Computed values

Compound  System  Theory  Ionization potential [eV]
NaCl (table salt)  (001) film, roughly 14 Å in thickness, outermost Na sites occupied by K  HSE06@PBE  6.56